First-principles data

KLi2CuI4 in I-42m; r²SCAN+rVV10 shifted to the HSE06 gap; index of refraction at 589 nm for light polarized perpendicular to the c-axis: 1.99; index of refraction along c at a wavelength of 589 nm: 1.94
LaMg2ZnP3 in P63/mmc; r²SCAN shifted to the HSE06 gap; index of refraction at 589 nm for light polarized perpendicular to the c-axis: 4.04; index of refraction along c at a wavelength of 589 nm: 3.69